First-principles data

Q: What does rev-vdW-DF2 give for O-precovered Ru(0001) (9.8 O per nm²) with adsorbed CF (slab cell with a surface area of 1.02 nm²)?
A: The d_min(C–Ru), adsorbate C to surface Ru is 2.01 Å and the d_C–F of the adsorbed species is 1.31 Å.